Simulation summary

## CsNaSnSeS in Pnma, orthorhombic
r2SCAN+rVV10 results
cell volume per atom: 32 Å3/atom

## TlYI$_{4}$ in P2$_{1}$/c, monoclinic
DFT (r2SCAN) results
E$_{form}$: -1.3 eV atom⁻¹

## Ba3NiNb2O9 in P-3m1
a test of r2SCAN+U's magnetic order (no splitting calculated) results
HSE06 mean altermagnetic band splitting: 0.000 eV

## LaAu2ZnGe in I4mm
DFT (r2SCAN) results
cell volume per atom: 21 Å3/atom

## BaLaCoO4 in Cmmm
DFT (r2SCAN) results
cell volume per atom: 14 Å3/atom

## TiV$_{2}$Mo in F$\bar{4}$3m, cubic
DFT-PBE results
total magnetic moment per atom: 0.0 μB/atom

## NaReO(PO4) in C2/c
DFT (r2SCAN) results
total magnetic moment per atom: 0.0 μB/atom

## SrCdOsO$_{5}$ in C2/c, monoclinic, transition: Néel
r2SCAN fit to orders, Monte Carlo results
antiferromagnetic ordering temperature T_N by total-energy mapping: 75 K

## SrPd2Sb2 in P4/nmm
r2SCAN+rVV10 results
calculated band gap: 0.0 eV
observed: band gap = 0 eV (CaBe2Ge2 type, a metal, no gap)

## Li$_{2}$BaCdAs$_{2}$ in P3m1, trigonal
DFT (r2SCAN) results
E$_{form}$: -0.9 eV atom⁻¹

## CsTc$_{3}$Sb$_{5}$ in P6/mmm, hexagonal
DFT (r2SCAN) results
mass per unit volume: 6.46 g/cm^3
cohesive energy (E$_{coh}$): 3.65 eV atom⁻¹
DOS(E$_{F}$): 0.49 per eV per atom

## Ti$_{3}$Rh$_{2}$Cd$_{3}$ in P$\bar{6}$2m, hexagonal
DFT (r2SCAN) results
mass per unit volume: 8.30 g/cm^3
decomposition energy ΔE$_{d}$ (compound minus competing phases): 33 meV/atom
cohesive energy (E$_{coh}$): 3.94 eV atom⁻¹
DOS(E$_{F}$): 0.61 per eV per atom